With r²SCAN, we obtain for RhPt5 (space group P4/mmm) a stiffness coefficient c11 of 398 GPa, a stiffness coefficient c12 of 175 GPa, a stiffness coefficient c13 of 218 GPa, a stiffness coefficient c33 of 342 GPa, a stiffness coefficient c44 of 78.3 GPa and a stiffness coefficient c66 of 55.9 GPa. Calculations on monoclinic K2Co(HPO3)2·2H2O (space group C2/m) with r²SCAN+U yield a stiffness coefficient c11 of 60.4 GPa, a stiffness coefficient c12 of 21.0 GPa, a stiffness coefficient c13 of 19.6 GPa, a stiffness coefficient c22 of 105 GPa, a stiffness coefficient c23 of 11.6 GPa and a stiffness coefficient c33 of 46.6 GPa.